Crystal, Symmetry, System, Functional, Remark, Result
MnFe2Al, "F-43m, #216", -, LDA, not the ground state; doubtful, average electron speed at the Fermi level 1.800 10⁵ m/s; electron spin polarization in an energy window around EF -1.69 %
MgAl, C2/m, -, MS0, doubtful, average electron speed at the Fermi level 10.59 10⁵ m/s
PdNiAuIn, Pmmm, -, rev-vdW-DF2, doubtful, average electron speed at the Fermi level 4.215 10⁵ m/s
YbPt, "Pm-3m, #221", "(111) biaxial strain, ε = +2.4%", WC, -, average electron speed at the Fermi level 0.340 10⁵ m/s
Sr2PtLi, R3m, on the lattice of Sr2PtZn, rMS-RPBEl, doubtful, average electron speed at the Fermi level 4.415 10⁵ m/s
HfWCSi, R3m, at 10 GPa, PBEsol, -, average electron speed at the Fermi level 3.936 10⁵ m/s
ZnBi2, "P-3m1, #164", -, OFR2, -, average electron speed at the Fermi level 7.336 10⁵ m/s
Ru2CuAl, "P4/mmm, #123", -, r2SCAN, doubtful, average electron speed at the Fermi level 3.983 10⁵ m/s
HgSbAs, P3m1, -, rev-vdW-DF2, doubtful, average electron speed at the Fermi level 8.355 10⁵ m/s
MgSn3, "Pm-3m, #221", -, PBEsol, doubtful, average electron speed at the Fermi level 8.247 10⁵ m/s
Ti3Sn, "Pm-3m, #221", -, WC, doubtful, average electron speed at the Fermi level 1.845 10⁵ m/s
RuPtAgAl, "F-43m, #216", -, PBEsol, -, average electron speed at the Fermi level 2.433 10⁵ m/s; electron spin polarization in an energy window around EF -18.02 %; maximum spin magnetic moment on a single atom 0.478 μB
hcp Pt, P63/mmc, -, GW (G₀W₀@PBEsol), doubtful, average electron speed at the Fermi level 3.948 10⁵ m/s
CdZr2Mo, P4/mmm, -, MS-B86bl, doubtful, average electron speed at the Fermi level 3.598 10⁵ m/s
WPt3, R-3m, -, optB88-vdW, doubtful, average electron speed at the Fermi level 5.064 10⁵ m/s
TiPo, "P63/mmc, #194", -, N12, -, average electron speed at the Fermi level 1.369 10⁵ m/s
RuIr, "P-3m1, #164", "(0001) biaxial strain, ε = -2%", r2SCAN, -, average electron speed at the Fermi level 5.513 10⁵ m/s; E_strained − E_unstrained 26.11 meV atom⁻¹; average in-plane stress (tensile positive) -15.80 GPa
In2AgSb, "Amm2, #38", -, PBEsol, -, average electron speed at the Fermi level 5.781 10⁵ m/s
VPt3, Pm-3m, +1% biaxial strain in the (001) plane, LDA (VWN), doubtful, average electron speed at the Fermi level 2.456 10⁵ m/s
PTe, "Cmcm, #63", -, rev-vdW-DF2, doubtful, average electron speed at the Fermi level 10.29 10⁵ m/s
BaSrRhGe, "R3m, #160", -3% biaxial (0001) strain at constant perpendicular cell length, optB88-vdW, doubtful, average electron speed at the Fermi level 2.535 10⁵ m/s
CaZn, "Cmcm, #63", shear strain of +3.6% between the [100] and [010] directions, BEEF-vdW, doubtful, average electron speed at the Fermi level 4.454 10⁵ m/s
HfRu2Cu, "P4/mmm, #123", at 12 GPa, AM05, doubtful, average electron speed at the Fermi level 3.421 10⁵ m/s
Sr2PtHg, "R3m, #160", -, rMS-RPBEl, doubtful, average electron speed at the Fermi level 5.120 10⁵ m/s
1T-SiTe2, -, uniaxially strained by -1.2% along [1-100], HSE06+D3(BJ), -, "average electron speed at the Fermi level 5.759 10⁵ m/s; E_strained − E_unstrained 0.780 meV atom⁻¹; uniaxial stress (+ tensile, − compressive) -0.921 GPa"
CuAg, "Pmma, #51", -, rSCAN, doubtful, average electron speed at the Fermi level 10.07 10⁵ m/s
B2 TiIr, -, at 4 GPa, AM05, doubtful, average electron speed at the Fermi level 2.976 10⁵ m/s
MnCoPtNi, "Pmmm, #47", -, vdW-DF2, doubtful, average electron speed at the Fermi level 2.504 10⁵ m/s
YPt3, "Pm-3m, #221", at the lattice parameters of YSn3, LAK, doubtful, average electron speed at the Fermi level 3.146 10⁵ m/s
V2MoNi, "P4/mmm, #123", at 3 GPa, HSE12s, doubtful, average electron speed at the Fermi level 3.280 10⁵ m/s
TiTe3, P4/mmm, -, r2SCAN, doubtful, average electron speed at the Fermi level 7.813 10⁵ m/s
CuGaSeTe, "R3m, #160", -, WC, doubtful, average electron speed at the Fermi level 3.807 10⁵ m/s